DFT results

* N2O on bare TiN(111) (Ti termination), coverage 1.08 per nm², reacted: split into N2 (on Ti) and O (on Ti), 1 N-O bond opened: rev-vdW-DF2 (remark: the same calculation in r2SCAN+rVV10 missed its lab check; other products may be lower) ΔE_ads, reactive, from the gas phase (exothermic < 0) -9.23 eV
* InMe3 adsorbed on InP(100)-(2×2), ending in P dimers with one H each, coverage 0.72 per nm², reacted: split into InC2H6 (on P) and CH3 (on P), 1 In-C bond opened: rev-vdW-DF2//r²SCAN+rVV10 (remark: not checked against measurements; other products may be lower) ΔE_ads, reactive, from the gas phase (exothermic < 0) -2.01 eV
* EtOH adsorbed on bare amorphous HfO2, coverage 0.84 per nm², reacted: split into C2H5O (on Hf) and H (on O), 1 O-H bond opened: RPBE-D3//r²SCAN+rVV10 (remark: not checked against measurements; one small patch, and a learned potential made the glass; other products may be lower) ΔE_ads, reactive, from the gas phase (exothermic < 0) -1.70 eV
* MoF6 on hydroxylated bixbyite In2O3(111) with 3.4 bridging OH per nm², coverage 0.56 per nm², reacted: split into MoOF5 (with O from the surface, on In) and F (on In), 1 Mo-F bond opened: ωB97M-V//r²SCAN+rVV10 (remark: not checked against measurements; other products may be lower) ΔE_ads, reactive, from the gas phase (exothermic < 0) -3.46 eV
* HNMe2 adsorbed on Ge(100)-(2×1), with one SH and one H on each dimer, and every SH on the same side of the row, coverage 0.78 per nm², reacted: C2H8N (with H from the surface, unbound): r²SCAN+rVV10 (remark: not checked against measurements; other products may be lower) ΔE_ads, reactive, from the gas phase (exothermic < 0) -0.84 eV
* AlEt3 adsorbed on bare GaN(10-10), coverage 1.01 per nm², reacted: split into AlC2H5 (on Ga and N) and 2 × C2H5 (on Ga), 2 Al-C bonds opened: RPBE-D3//r²SCAN+rVV10 (remark: not checked against measurements; counts from the monomer, though the vapour can be largely dimers; other products may be lower) ΔE_ads, reactive, from the gas phase (exothermic < 0) -3.43 eV
* SiH2Cl2 on unterminated 4H-SiC(11-20), coverage 0.93 per nm², reacted: split into SiH2Cl (on C and Si) and Cl (on Si), 1 Si-Cl bond opened: rev-vdW-DF2//r²SCAN+rVV10 (remark: the same calculation in r2SCAN+rVV10 missed its lab check; other products may be lower) ΔE_ads, reactive, from the gas phase (exothermic < 0) -3.11 eV
* acetylacetone (enol) adsorbed on bare α-Al2O3(1-102), coverage 0.82 per nm², reacted: split into C5H7O2 (on Al) and H (on O), 1 O-H bond opened: rev-vdW-DF2//r²SCAN+rVV10 (remark: other products may be lower) ΔE_ads, reactive, from the gas phase (exothermic < 0) -2.65 eV
* WF6 on bare WC(0001) (W termination), coverage 1.14 per nm², reacted: split into WF4 (on W) and 2 × F (on W), 2 W-F bonds opened: r²SCAN+rVV10 (remark: this method missed its lab check; other products may be lower) ΔE_ads, reactive, from the gas phase (exothermic < 0) -3.30 eV
* SiHMe3 adsorbed on fluorinated rutile TiO2(110), with 5.2 terminal F and 5.2 bridging F per nm², coverage 0.87 per nm², reacted: split into SiC2H6F2 (with F2 from the surface, unbound) and CH4 (unbound), 1 Si-H and 1 Si-C bonds opened and 1 C-H bond formed: HSE06-D3//r²SCAN+rVV10 (remark: not checked against measurements; electrons probably enter the slab's conduction band, so it's sensitive to the cell and method; depends on the slab's thickness; the surface is metastable, as it has a lower form; other products may be lower) ΔE_ads, reactive, from the gas phase (exothermic < 0) -2.97 eV
* Sn(NMe2)4 adsorbed on clean Al(111), coverage 0.91 per nm², reacted: split into SnC6H18N3 (on Al) and C2H6N (on Al), 1 Sn-N bond opened: rev-vdW-DF2 (remark: the same calculation in r2SCAN+rVV10 missed its lab check; other products may be lower) ΔE_ads, reactive, from the gas phase (exothermic < 0) -3.64 eV
* Ta(110) with adsorbed ClF3 and no other surface species or termination layer, coverage 0.81 per nm², reacted: split into Cl (on Ta) and 3 × F (on Ta), 3 Cl-F bonds opened: vdW-DF2 (remark: the same calculation in r2SCAN+rVV10 missed its lab check) ΔE_ads, reactive, from the gas phase (exothermic < 0) -14.96 eV
* acetylacetone (enol) adsorbed on α-cristobalite SiO2(101) with 4.9 Si-H per nm², coverage 0.61 per nm², reacted: C5H9O2 (with H from the surface, on Si): HSE06-D3//r²SCAN+rVV10 (remark: not checked against measurements; other products may be lower) ΔE_ads, reactive, from the gas phase (exothermic < 0) -1.59 eV
* Pd(111) with adsorbed XeF2 and no other surface species or termination layer, coverage 0.95 per nm², reacted: split into Xe (on Pd) and 2 × F (on Pd), 2 Xe-F bonds opened: rev-vdW-DF2 (remark: the same calculation in r2SCAN+rVV10 missed its lab check; other products may be lower) ΔE_ads, reactive, from the gas phase (exothermic < 0) -3.09 eV
* adsorption structure of Cl2 on bare, non-hydroxylated β-Si3N4(0001), coverage 0.67 per nm², reacted: split into 2 × Cl (on Si), 1 Cl-Cl bond opened: r²SCAN+rVV10 (remark: not checked against measurements; the surface is metastable, as it has a lower form; other products may be lower) ΔE_ads, reactive, from the gas phase (exothermic < 0) -4.08 eV
* EtOH adsorbed on hydroxylated tetragonal SrTiO3(001), SrO-ended, with 3.3 OH that bridge two Sr and 3.3 lattice OH per nm², coverage 0.83 per nm², reacted: split into C2H5O (on Sr) and H (on O), 1 O-H bond opened: RPBE-D3//r²SCAN+rVV10 (remark: not checked against measurements; the real surface's reconstruction is left out; the surface is metastable, as it has a lower form; other products may be lower) ΔE_ads, reactive, from the gas phase (exothermic < 0) -1.09 eV
* AlEt3 adsorbed on fluorinated rutile SnO2(110), with 4.7 terminal F and 4.7 bridging F per nm², coverage 0.78 per nm², reacted: its Al on 2 F, rearranged, and in the adsorbate 1 Al-C bond opened and 1 C-C bond formed: rev-vdW-DF2//r²SCAN+rVV10 (remark: not checked against measurements; electrons probably enter the slab's conduction band, so it's sensitive to the cell and method; depends on the slab's thickness; counts from the monomer, though the vapour can be largely dimers) ΔE_ads, reactive, from the gas phase (exothermic < 0) -5.02 eV
* NF3 adsorbate on a bare hexagonal La2O3(0001) slab, coverage 0.83 per nm², reacted: split into NO (with O from the surface, on La and O) and 3 × F (on La), 3 F-N bonds opened: r²SCAN+rVV10 (remark: not checked against measurements; other products may be lower) ΔE_ads, reactive, from the gas phase (exothermic < 0) -6.75 eV
* adsorption structure of HBr on bare, non-hydroxylated m-ZrO2(001), coverage 0.93 per nm², reacted: split into Br (on Zr) and H (on O), 1 Br-H bond opened: ωB97M-V//r²SCAN+rVV10 (remark: not checked against measurements; the surface is metastable, as it has a lower form) ΔE_ads, reactive, from the gas phase (exothermic < 0) -3.08 eV
* SiH2Cl2 adsorbed on the clean GaSb(110) surface, coverage 0.63 per nm², reacted: split into SiH2Cl (on Sb) and Cl (on Ga), 1 Si-Cl bond opened: ωB97M-V//r²SCAN+rVV10 (remark: the same calculation in r2SCAN+rVV10 missed its lab check; other products may be lower) ΔE_ads, reactive, from the gas phase (exothermic < 0) -1.00 eV
* SiH2Cl2 adsorbed on bare tetragonal W2N(001), of the β-Mo2N type, coverage 0.68 per nm², reacted: split into SiCl (on W), 2 × H (on W) and Cl (on W), 2 Si-H and 1 Si-Cl bonds opened: r²SCAN+rVV10 (remark: this method missed its lab check; the surface is metastable, as it has a lower form; other products may be lower) ΔE_ads, reactive, from the gas phase (exothermic < 0) -4.77 eV
* SiH3(NMe2) adsorbed on bare diamond(100), with symmetric dimers (2×1), coverage 0.99 per nm², reacted: split into SiH2 (on C), H (on C) and C2H6N (on C), 1 Si-H and 1 Si-N bonds opened: RPBE-D3//r²SCAN+rVV10 (remark: the same calculation in r2SCAN+rVV10 missed its lab check; other products may be lower) ΔE_ads, reactive, from the gas phase (exothermic < 0) -4.54 eV